r2SCAN+rVV10 run on clean anatase TiO2(101) surface, F atom (bonded to C; one of 2 alike) of intact adsorbed CHF3, surface coverage 0.86 nm⁻² finished: F–C bond length = 1.33 Å, height z (z = 0 at the top heavy atom of the adsorbate-free surface) = 2.8 Å